According to r²SCAN+rVV10, the etch step (*Si)2SiBr2 + HBr(g) → (*Si)SiBr3 + *SiH (HBr breaking the Si-Si back bond; once the site has reacted with 1 HBr) on (2×1)-reconstructed Si(100) surface with each dimer atom capped by a single H (in-plane cell area of 1.18 nm²) has a length of the newly formed Si–Br bond in the product of 2.23 Å and a length of the newly formed Si–H bond in the product of 1.48 Å.